Ca2Pt3O8 in R-3m
functional: DFT-r2SCAN
electrons per atom (filled shells, Pt 5d): 7.6
band centre from the valence band top (filled shells, Pt 5d): -4.02 eV
electrons per atom (filled shells, O 2p): 5.0
band centre from the valence band top (filled shells, O 2p): -3.94 eV

FeRh5Ga6 in Immm
functional: DFT-r2SCAN
electrons per atom (filled shells, Fe 3d): 7.0
band centre from the Fermi level (filled shells, Fe 3d): -1.72 eV
electrons per atom (filled shells, Rh 4d): 8.4
band centre from the Fermi level (filled shells, Rh 4d): -3.06 eV
electrons per atom (filled shells, Ga 4s): 1.0
band centre from the Fermi level (filled shells, Ga 4s): -8.04 eV

RbYS2O8 in P-3
functional: DFT-r2SCAN
electrons per atom (filled shells, Rb 4p): 6.0
band centre from the valence band top (filled shells, Rb 4p): -7.88 eV
electrons per atom (filled shells, Y 4d): 1.1
band centre from the valence band top (filled shells, Y 4d): -4.03 eV
electrons per atom (filled shells, S 3p): 1.2
band centre from the valence band top (filled shells, S 3p): -5.87 eV

KRbCO3 in C2/c
functional: DFT-r2SCAN
electrons per atom (filled shells, Rb 4p): 6.0
band centre from the valence band top (filled shells, Rb 4p): -9.57 eV
electrons per atom (filled shells, K 3p): 6.0
band centre from the valence band top (filled shells, K 3p): -12.42 eV
electrons per atom (filled shells, C 2p): 1.4
band centre from the valence band top (filled shells, C 2p): -5.68 eV

Tl2NaK3Br6 in C2/m
functional: r2SCAN+rVV10
electrons per atom (filled shells, K 3p): 6.0
band centre from the valence band top (filled shells, K 3p): -12.28 eV
electrons per atom (filled shells, Tl 6s): 1.9
band centre from the valence band top (filled shells, Tl 6s): -3.24 eV
electrons per atom (filled shells, Tl 6p): 0.8
electrons per atom (filled shells, Br 4p): 5.6

TaZrSi in Pnma
functional: DFT-r2SCAN
electrons per atom (filled shells, Zr 4d): 3.1
band centre from the Fermi level (filled shells, Zr 4d): -1.77 eV
electrons per atom (filled shells, Ta 5d): 4.1
band centre from the Fermi level (filled shells, Ta 5d): -1.82 eV
electrons per atom (filled shells, Si 3p): 3.0
band centre from the Fermi level (filled shells, Si 3p): -2.93 eV

PuNp3K4S8 in R-3m
functional: r2SCAN+rVV10
electrons per atom (filled shells, Pu 5f): 5.3
band centre from the valence band top (filled shells, Pu 5f): -1.04 eV
electrons per atom (filled shells, S 3p): 4.8
band centre from the valence band top (filled shells, S 3p): -3.35 eV

Pb2PoI2 in R-3m
functional: r2SCAN+rVV10
electrons per atom (filled shells, Pb 6s): 2.0
band centre from the valence band top (filled shells, Pb 6s): -7.43 eV
electrons per atom (filled shells, Pb 6p): 1.7
electrons per atom (filled shells, Po 6p): 4.4
band centre from the valence band top (filled shells, Po 6p): -1.43 eV
electrons per atom (filled shells, I 5p): 5.2

Cu6GeSi in P4/mmm
functional: DFT-r2SCAN
electrons per atom (filled shells, Si 3p): 3.4
band centre from the Fermi level (filled shells, Si 3p): -4.49 eV

CrOF in Cmcm
functional: r2SCAN+U+rVV10
electrons per atom (filled shells, Cr 3d): 4.0
band centre from the valence band top (filled shells, Cr 3d): -2.62 eV
electrons per atom (filled shells, O 2p): 5.0
band centre from the valence band top (filled shells, O 2p): -4.07 eV
electrons per atom (filled shells, F 2p): 5.6
band centre from the valence band top (filled shells, F 2p): -4.74 eV

ScAgBaTe3 in Cmcm
functional: r2SCAN+rVV10
electrons per atom (filled shells, Te 5s): 1.8
band centre from the valence band top (filled shells, Te 5s): -11.08 eV
electrons per atom (filled shells, Te 5p): 4.9
band centre from the valence band top (filled shells, Te 5p): -2.57 eV

LuFe4Cm3O12 in Pm
functional: r2SCAN+U
electrons per atom (filled shells, Lu 5d): 1.2
band centre from the valence band top (filled shells, Lu 5d): -3.29 eV
electrons per atom (filled shells, Lu 4f): 14
band centre from the valence band top (filled shells, Lu 4f): -2.67 eV
electrons per atom (filled shells, Fe 3d): 5.7
band centre from the valence band top (filled shells, Fe 3d): -5.65 eV

C12H12B2N4 in P21/c
functional: r2SCAN+rVV10
electrons per atom (filled shells, C 2p): 2.8
band centre from the valence band top (filled shells, C 2p): -4.91 eV
electrons per atom (filled shells, H 1s): 0.6
band centre from the valence band top (filled shells, H 1s): -6.49 eV
electrons per atom (filled shells, B 2p): 1.8
band centre from the valence band top (filled shells, B 2p): -3.81 eV

TlNaGe2Cl6 in C2/c
functional: r2SCAN+rVV10
electrons per atom (filled shells, Tl 6s): 2.0
band centre from the valence band top (filled shells, Tl 6s): -3.50 eV
electrons per atom (filled shells, Tl 6p): 0.7
electrons per atom (filled shells, Ge 4s): 1.8
band centre from the valence band top (filled shells, Ge 4s): -5.47 eV
electrons per atom (filled shells, Ge 4p): 1.7

WCo2B4 in Immm
functional: DFT-r2SCAN
electrons per atom (filled shells, W 5d): 4.9
band centre from the Fermi level (filled shells, W 5d): -5.23 eV
electrons per atom (filled shells, Co 3d): 7.8
band centre from the Fermi level (filled shells, Co 3d): -2.58 eV
electrons per atom (filled shells, B 2p): 2.6
band centre from the Fermi level (filled shells, B 2p): -6.52 eV

Zn2TlRbCl6 in C2/c
functional: r2SCAN+rVV10
electrons per atom (filled shells, Rb 4p): 6.0
band centre from the valence band top (filled shells, Rb 4p): -8.71 eV
electrons per atom (filled shells, Tl 6s): 1.9
band centre from the valence band top (filled shells, Tl 6s): -2.65 eV
electrons per atom (filled shells, Tl 6p): 0.7
electrons per atom (filled shells, Zn 3d): 10

HfMgAc2O6 in P2_1/c
functional: DFT-r2SCAN
electrons per atom (filled shells, Ac 6d): 1.1
band centre from the valence band top (filled shells, Ac 6d): -2.19 eV
electrons per atom (filled shells, Ac 5f): 0.4
band centre from the valence band top (filled shells, Ac 5f): -1.67 eV
electrons per atom (filled shells, Hf 5d): 1.7
band centre from the valence band top (filled shells, Hf 5d): -2.61 eV

InCuIrMg in F-43m
functional: DFT-r2SCAN
electrons per atom (filled shells, Ir 5d): 8.5
band centre from the Fermi level (filled shells, Ir 5d): -2.44 eV
electrons per atom (filled shells, Cu 3d): 9.8
band centre from the Fermi level (filled shells, Cu 3d): -3.27 eV
electrons per atom (filled shells, In 5s): 1.3
band centre from the Fermi level (filled shells, In 5s): -6.84 eV

Sn4Ir2Ba in Pnma
functional: DFT-r2SCAN
electrons per atom (filled shells, Sn 5p): 2.7
band centre from the Fermi level (filled shells, Sn 5p): -3.17 eV

FeMnTiGe in F-43m
functional: DFT-r2SCAN
electrons per atom (filled shells, Ti 3d): 3.1
band centre from the Fermi level (filled shells, Ti 3d): -2.13 eV
electrons per atom (filled shells, Mn 3d): 5.7
band centre from the Fermi level (filled shells, Mn 3d): -3.02 eV
electrons per atom (filled shells, Fe 3d): 6.8
band centre from the Fermi level (filled shells, Fe 3d): -2.68 eV

Ga2Ag4Y3 in C2/m
functional: DFT-r2SCAN
electrons per atom (filled shells, Y 4d): 2.0
band centre from the Fermi level (filled shells, Y 4d): -2.15 eV
electrons per atom (filled shells, Ag 4d): 9.7
band centre from the Fermi level (filled shells, Ag 4d): -5.15 eV
electrons per atom (filled shells, Ga 4s): 1.3
band centre from the Fermi level (filled shells, Ga 4s): -6.44 eV

NpTl3Se4 in C2/c
functional: r2SCAN+rVV10
electrons per atom (filled shells, Tl 6s): 1.8
band centre from the valence band top (filled shells, Tl 6s): -4.75 eV
electrons per atom (filled shells, Tl 6p): 1.1
electrons per atom (filled shells, Np 6d): 2.2
electrons per atom (filled shells, Np 5f): 3.9
band centre from the valence band top (filled shells, Np 5f): -1.30 eV

Ta5Ga2Ge in I4/mcm
functional: DFT-r2SCAN
electrons per atom (filled shells, Ta 5d): 4.0
band centre from the Fermi level (filled shells, Ta 5d): -2.11 eV
electrons per atom (filled shells, Ga 4s): 1.0
band centre from the Fermi level (filled shells, Ga 4s): -7.38 eV
electrons per atom (filled shells, Ga 4p): 2.4
band centre from the Fermi level (filled shells, Ga 4p): -3.25 eV

Pt2PdSb in P4/mmm
functional: DFT-r2SCAN
electrons per atom (filled shells, Pt 5d): 9.1
band centre from the Fermi level (filled shells, Pt 5d): -3.57 eV
electrons per atom (filled shells, Pd 4d): 9.3
band centre from the Fermi level (filled shells, Pd 4d): -3.27 eV
electrons per atom (filled shells, Sb 5s): 1.6
band centre from the Fermi level (filled shells, Sb 5s): -10.47 eV